Calculated properties

## S at the coincidence interface of Ru(0001) with bcc Ta(110), 1 solute per 0.76 nm², 6:5 surface unit cell match, twist angle 19.5°, Ta strain 0.2% and -1.8%
r²SCAN results
remark: not checked against measurements; an idealized interface, with no sites tried inside the Ta; the conductor would break within itself first
surface segregation energy of the solute at the Ta fracture surface relative to a substitutional site in bulk Ru (negative = favorable): -5.67 eV

## P at the coincidence interface of Ru(0001) with Ti(0001), one solute atom per 1.01 nm², matched at 16:13 surface cells, rotated by 13.9°, Ti strained by 2.2% and 2.2%
r²SCAN results
remark: not checked against measurements; an idealized interface, with no sites tried inside the Ti; a lower structure may exist; the conductor would break within itself first
free-surface segregation energy of a solute from a substitutional site in bulk Ru to the Ru fracture surface (negative if bound): -2.71 eV

## Ta at the coincidence interface of Ru(0001) with two sheets of graphene, one solute atom per 0.82 nm², matched at 13:16 surface cells, rotated by 13.9°, graphene strained by -1% and -1%
r2SCAN+rVV10 results
remark: not checked against measurements; an idealized interface, with no sites tried inside the graphene
free-surface segregation energy of a solute from a substitutional site in bulk Ru to the Ru fracture surface (negative if bound): -0.41 eV